Simulation summary

Formula	Space group	Method	Energy relative to the composition-weighted average of KGaGeS₄ and KGaGeSe₄ in their I4̄ forms [meV atom⁻¹]
KGaGeSe₂S₂	C2, monoclinic	optB88-vdW	2.565